{"compound": "C54 TiSi2(001) under a thin melt-quenched TaN layer", "system": "layer of 45 atoms per nm², mean of 2 samples, 157 Å² surface cell, with a the shortest axis and c the longest", "method": "DFT-r2SCAN", "remark": "a learned potential made the layer; the bare face reconstructs in this cell", "mean Si–N bond distance across the interface between added atoms and substrate [Å]": 1.79, "mean Si–Ta bond distance across the interface between added atoms and substrate [Å]": 2.71, "mean Ti–N bond distance across the interface between added atoms and substrate [Å]": 2.19, "mean Ti–Ta bond distance across the interface between added atoms and substrate [Å]": 3.07}
{"compound": "C54 TiSi2(001) under a thin melt-quenched Si3N4 layer", "system": "layer of 49 atoms per nm², mean of 2 samples, 157 Å² surface cell, with a the shortest axis and c the longest", "method": "DFT-r2SCAN", "remark": "a learned potential made the layer; the bare face reconstructs in this cell", "mean Si–N bond distance across the interface between added atoms and substrate [Å]": 1.82, "avg. Si-Si bond length (added atom to substrate) [Å]": 2.44, "mean Ti–N bond distance across the interface between added atoms and substrate [Å]": 2.21, "mean Ti–Si bond distance across the interface between added atoms and substrate [Å]": 2.86}